First-principles data

DFT (LDA) gives the point defect B<sub>S</sub> in NaCl-type scandium monosulphide (12.5% B doping) a DOS within ~0.4 eV of E<sub>F</sub> of 0.358 states/eV per atom.